{"formula": "MoO3-II", "sg": "P21/m", "case": "Nb substituting for Mo, 1 in 8", "xc": "rev-vdW-DF2", "length of lattice vector a [Å]": 3.914, "unit-cell edge length b [Å]": 3.719, "c-axis lattice parameter [Å]": 7.254, "mean distance between the dopant and its 4 nearest neighbours [Å]": 1.914, "relative change in volume per atom [%]": 0.569}
{"formula": "rock salt ZrN(0 0 1) surface", "sg": "Fm-3m, #225", "case": "film 6.8 angstroms in thickness", "expt.": "ZrN (Fm-3m): work function = 3.9 eV", "xc": "DFT (PBEsol)", "remark": "doubtful", "workfunction [eV]": 2.28}
{"formula": "Ga3AsSb2", "sg": "P3m1", "case": "S substituting for Sb (site 2 of 2), 1 in 8", "xc": "WC", "remark": "doubtful: it includes the strain energy of another functional's geometry", "energy of substitution [eV]": -0.38}
{"formula": "TaTiGe₂Si₂(1 0 0) surface", "sg": "C2, #5", "case": "film 8.5 angstroms in thickness", "xc": "vdW-DF", "calculated bandgap energy [eV]": 0.00}